Computed values

glassy ZrSiO4, reaction Si-O + NH3 → Si-NH2 + H-O of one molecule with one Si-O bond, mean of representative bonds, n = 3 by r²SCAN on r²SCAN+rVV10 geometries (remark: barely checked against measurements; a learned potential made the glass; probably about 0.2 eV too low, to judge by coupled cluster on molecules; the search is unsure in glasses with a metal; includes the molecule's move from another atom, where it may react more easily; at some sites a higher saddle may lie on the way) -> E_act with respect to the molecule's most favorable state next to the bond 2.78 eV
MoSi2 (molybdenum disilicide) (I4/mmm, no. 139), cleavage through a sheet of Ni on Mo sites in the (001) plane, C11b structure, 2.44 Ni per nm² or 1 per 4 primitive cells of the plane, charge-neutral cell, cleaved between atomic planes 1.33 Å apart, Si-terminated on both sides by DFT-r2SCAN (remark: not checked against measurements) -> segregation energy per Ni atom from the bulk to the relaxed fracture surface (negative for an embrittler) -2.17 eV, relative shift of the relaxed separation work from the pure-crystal value -17.2 %, energy per unit cross-sectional area to cleave into two relaxed surfaces 4.08 J/m^2